DFT results

formula	theory	remark	result
amorphous As29Se45.4S25.6	a learned potential	-	mass per unit volume 3.703 g/cc; total atom concentration 33.89 atoms/nm³; mean number of nearest neighbours per atom 2.29
amorphous 68.4SiO2-20.4La2O3-11.2B2O3 (mol%)	r2SCAN	a learned potential made the glass	static dielectric constant ε_0 9.42
amorphous Si0.86B0.14O0.189N1.161	r2SCAN with HSE06's shift	a learned potential made the glass	calculated Tauc gap 4.39 eV; n(633 nm) 1.966
amorphous Hf0.75Lu0.16Al0.09O0.75N0.75	r2SCAN with HSE06's shift	a learned potential made the glass	calculated Tauc gap 3.49 eV; n(633 nm) 2.404
amorphous Ga28As22In5Se45	r2SCAN with HSE06's shift	a learned potential made the glass; this method failed a lab check: Tauc gap, between like materials	calculated Tauc gap 1.41 eV
amorphous 53.8ZnO-21.5WO3-17.2GeO2-7.5Ga2O3 (mol%)	r2SCAN with HSE06's shift	a learned potential made the glass	calculated Tauc gap 4.10 eV; n(633 nm) 1.935
amorphous Si0.72La0.28O1.447N0.276	HSE06	a learned potential made the glass	calculated E_g (with band tails) 4.96 eV
amorphous Ge29Sb15S56	r2SCAN+D3	a learned potential made the glass	energy of formation -0.217 eV atom⁻¹
amorphous Ge6Se94	r2SCAN+rVV10	a learned potential made the glass	density (d) 4.157 g/cc; Young's modulus 11.3 GPa; mean number of nearest neighbours 2.12; mean nearest-neighbour bond distance 2.365 angstrom; formation energy E_f 0.0430 eV atom⁻¹
amorphous 51La2O3-35Sc2O3-14Lu2O3 (mol%)	r2SCAN+rVV10	a learned potential made the glass	density (d) 5.905 g/cc; Young's modulus 100 GPa; average cation CN 6.09; mean nearest-neighbour bond distance 2.313 angstrom; formation energy E_f -3.71 eV atom⁻¹
amorphous Sb60Si9S31	r2SCAN with HSE06's shift	a learned potential made the glass	n(1550 nm) 4.415
amorphous Ge50Te36S14	r2SCAN with HSE06's shift	a learned potential made the glass	n(1550 nm) 4.440
amorphous As30Se70	r2SCAN	a learned potential made the glass	static dielectric constant ε_0 9.50
amorphous 66.7SiO2-30B2O3-3.3K2O (mol%)	r2SCAN with HSE06's shift	a learned potential made the glass	calculated Tauc gap 7.84 eV; n(633 nm) 1.474
amorphous Co42Fe42B16	r2SCAN	a learned potential made the glass	density (d) 7.908 g/cc; mean number of nearest neighbours 12.3; mean nearest-neighbour bond distance 2.464 angstrom; formation energy E_f 0.0212 eV atom⁻¹
amorphous Si49C33N18 (ρ = 2.847 g/cm³)	r2SCAN with HSE06's shift	a learned potential made the glass; this method failed a lab check: refractive index	n(633 nm) 2.649
amorphous C85B15 (ρ = 3.274 g/cm³)	r2SCAN+rVV10	a learned potential made the glass	Young's modulus 771 GPa; mean number of nearest neighbours 3.93; mean nearest-neighbour bond distance 1.541 angstrom; formation energy E_f 0.573 eV atom⁻¹; P 26 GPa
amorphous Si0.54Y0.4B0.06O0.979N0.527	r2SCAN+rVV10	a learned potential made the glass	density (d) 3.804 g/cc; Young's modulus 119 GPa; average cation CN 4.85; mean nearest-neighbour bond distance 2.012 angstrom; formation energy E_f -2.62 eV atom⁻¹
amorphous Hf0.86Si0.14O0.8N0.8	r2SCAN with HSE06's shift	a learned potential made the glass	calculated Tauc gap 3.41 eV; n(633 nm) 2.386
amorphous Si79Ge21 oxide	r2SCAN	a learned potential made the glass	static dielectric constant ε_0 4.20
amorphous Si50Al25Y25 oxynitride with 35% N	r2SCAN+rVV10	a learned potential made the glass	density (d) 3.536 g/cc; Young's modulus 131 GPa; average cation CN 4.68; mean nearest-neighbour bond distance 1.952 angstrom; formation energy E_f -2.55 eV atom⁻¹
amorphous 90TiO2·10TeO2	r2SCAN with HSE06's shift	a learned potential made the glass	calculated Tauc gap 3.72 eV; n(633 nm) 2.429
amorphous Ta50Bi30Ti12Nb8 oxide	r2SCAN with HSE06's shift	a learned potential made the glass	calculated Tauc gap 4.13 eV; n(633 nm) 2.241
amorphous 73.4SiO2-13.3Al2O3-13.3Li2O (mol%)	r2SCAN	a learned potential made the glass	static dielectric constant ε_0 5.22